Simulation summary

monoclinic Ni₂ZrS₄ (#8) was studied in r2SCAN, where its volume equals 17.5 Å³/atom. Within r2SCAN+rVV10, tetragonal BiSnGeO₅ (#123) is found to have a volume of 14.7 Å³/atom.